{"formula": "4H-SiC", "sg": "P6_3mc", "case": "beryllium–fluorine complex (Be_Si–F_i), 4H polytype, charge 0, spin 1/2, on the hexagonal site of Si, about Cs symmetry, nucleus: Be with 1 F at 1.52 Å and 2 C at 1.71 Å, part of the defect, 2.46 Å from the atom with the most spin", "xc": "r2SCAN on HSE06 geometries", "⁹Be Fermi contact parameter [MHz]": 2.67, "dipolar hyperfine coupling constant T of ⁹Be (A∥ = a_iso + 2T) [MHz]": -1.08, "C_Q(⁹Be) [MHz]": -2.29, "∫(ρ↑ − ρ↓) dV over the atom's Voronoi cell [electrons]": 0.032}
{"formula": "AlN", "case": "beryllium–zirconium complex (Be_Al–Zr_Al), charge +1, spin 1/2, about C1 symmetry, nucleus: Be with 3 N at 1.68 to 1.72 Å, part of the defect, 2.61 Å from the atom with the most spin", "xc": "DD-PBE0 on HSE06 geometries", "⁹Be Fermi contact parameter [MHz]": 1.07, "dipolar hyperfine coupling constant T of ⁹Be (A∥ = a_iso + 2T) [MHz]": -0.56, "C_Q(⁹Be) [MHz]": 2.01, "∫(ρ↑ − ρ↓) dV over the atom's Voronoi cell [electrons]": 0.007}